formula; symmetry; functional; result
double perovskite IrCaBa₂O₆; -; r²SCAN+rVV10; net spin moment 0.0 μ_B/atom
WAlCaSr₂N₅; P1, No. 1; DFT-r2SCAN; heat of formation -1.2 eV per atom
Al₅Cr₈Th₂Y₂GeC₆; Amm2, No. 38; DFT-r2SCAN; "density ρ 6.45 g/cm³; energy relative to competing phases 32 meV per atom; cohesive energy (E_coh) 5.13 eV per atom; density of states at the Fermi level 0.27 per eV per atom"
MoFeMgO₄; Imm2, No. 44; DFT-HSE06; "calculated lowest direct bandgap 1.80 eV; density ρ 5.23 g/cm³"
Fe2PdS4; Cmm2; r²SCAN+rVV10; "density ρ 4.54 g/cm³; energy relative to competing phases 82 meV per atom; cohesive energy (E_coh) 4.25 eV per atom; density of states at the Fermi level 0.20 per eV per atom"
MnCr₂Ge; I4̄m2, No. 119; DFT-r2SCAN; net spin moment 0.7 μ_B/atom
L10 PtNi(100) surface; P4/mmm, No. 123; DFT-r2SCAN; work function Φ 4.8 eV
Pd2Si; P-62m; DFT-r2SCAN; net spin moment 0.0 μ_B/atom